Computed values

trigonal Hf₆N₆TeS₂ (space group P3̄1m) by hybrid DFT (HSE06) => computed bandgap energy 1.39 eV
rhombohedral HgZn₃MnZr (space group R3m), uniaxially strained by +2.4% along [0001], zero transverse strain by hybrid DFT (HSE06) => computed bandgap energy 0.00 eV